Calculated properties

Calculations on ordered Nb$_{2}$Sb$_{0.5}$As$_{0.5}$Bi (Pc, no. 7) with PET-OMat-S (machine-learned potential) yield a ΔH$_{f}$ of 0.02 eV atom⁻¹.

With DFT-PBE, we obtain for Ho$_{2}$Rh$_{6}$Co$_{6}$P$_{7}$ (P-3, no. 147) a ΔH$_{f}$ of -0.84 eV atom⁻¹.

Calculations on WMn (P4/mmm, no. 123) with PET-OMat-S (machine-learned potential) yield a ΔH$_{f}$ of 0.09 eV atom⁻¹.

With DFT-PBE, we obtain for ordered Ge$_{0.375}$Si$_{0.625}$ (R3m, no. 160) a ΔH$_{f}$ of 0.02 eV atom⁻¹.

With PET-OMat-S (machine-learned potential), we obtain for Ni4SiGe3 (Pm) a ΔH$_{f}$ of -0.33 eV atom⁻¹.

Calculations on K$_{2}$AgI$_{3}$ (P-3m1, no. 164) with DFT-PBEsol yield a ΔH$_{f}$ of -1.14 eV atom⁻¹.

With AM05, we obtain for Hf$_{2}$ZrGeO$_{8}$ (Pmm2, no. 25) (remark: doubtful: it includes the strain energy of another functional's geometry) a ΔH$_{f}$ of -3.01 eV atom⁻¹.

With MACE-MPA-0 (machine-learned potential), we obtain for Zr$_{4}$AlN$_{3}$ (P6$_{3}$/mmc, no. 194) a ΔH$_{f}$ of -1.39 eV atom⁻¹.

Calculations on SnPbSiO$_{6}$ (P2, no. 3) with DFT (LDA) yield a ΔH$_{f}$ of -1.69 eV atom⁻¹.

Calculations on Hf2Se3Te (P-3m1) with PBE+D3(BJ) yield a ΔH$_{f}$ of -1.20 eV atom⁻¹.

Calculations on AuScO2 (P3m1) with DFT-PBE (remark: doubtful: it includes the strain energy of another functional's geometry) yield a ΔH$_{f}$ of -1.64 eV atom⁻¹.

With DFT-PBEsol, we obtain for ordered Ge$_{0.1}$Si$_{0.9}$ (I-4, no. 82) a ΔH$_{f}$ of 0.00 eV atom⁻¹.

Calculations on RuNi$_{3}$Si$_{8}$ (R-3m, no. 166) with LAK (remark: doubtful: it includes the strain energy of another functional's geometry) yield a ΔH$_{f}$ of -0.20 eV atom⁻¹.

Calculations on SnMgS$_{2}$ (P-6m2, no. 187) with vdW-DF2 yield a ΔH$_{f}$ of -1.00 eV atom⁻¹.

Calculations on Ta$_{4}$CN$_{2}$ (I4/mmm, no. 139) with LAK (remark: doubtful: it includes the strain energy of another functional's geometry) yield a ΔH$_{f}$ of -0.82 eV atom⁻¹.

Calculations on CdSnAs2 (Aem2) with DFT-PBEsol yield a ΔH$_{f}$ of -0.06 eV atom⁻¹. When CdSnAs2 (I-42d) is measured, the formation enthalpy is -60.7 kJ/mol.

Calculations on Ga4AlSbAs4 (I-4m2) with SevenNet-l3i5 (machine-learned potential) yield a ΔH$_{f}$ of -0.33 eV atom⁻¹.

Calculations on LaVSe$_{4}$ (P2/m, no. 10) with r2SCAN+D3(BJ)-ATM (remark: doubtful: it includes the strain energy of another functional's geometry) yield a ΔH$_{f}$ of -1.17 eV atom⁻¹.

With MACE-MPA-0 (machine-learned potential), we obtain for ordered Hg$_{0.25}$Zn$_{0.75}$S$_{0.5}$Se$_{0.5}$ (P3m1, no. 156) a ΔH$_{f}$ of -0.59 eV atom⁻¹.

Calculations on titanium nitride fluoride (F-43m, no. 216) with PET-MAD-S 1.6+D3(BJ) (machine-learned potential) yield a ΔH$_{f}$ of -2.09 eV atom⁻¹.

Calculations on Ag$_{2}$SnV$_{3}$O$_{8}$ (Cc, no. 9) with PBE+U yield a ΔH$_{f}$ of -1.85 eV atom⁻¹.

Calculations on NbRu$_{3}$O$_{8}$ (R-3, no. 148) with MACE-MPA-0 (machine-learned potential) yield a ΔH$_{f}$ of -1.43 eV atom⁻¹.

With PBE+D3, we obtain for In$_{3}$BP$_{4}$ (P-43m, no. 215) a ΔH$_{f}$ of -0.11 eV atom⁻¹.

Calculations on V$_{6}$AuSi (Pm-3, no. 200) with PW91 (remark: doubtful: it includes the strain energy of another functional's geometry) yield a ΔH$_{f}$ of -0.23 eV atom⁻¹.